When SnPbK2As2 (No. 156) is calculated with r2SCAN, the formation energy from the elements is -0.49 eV/atom.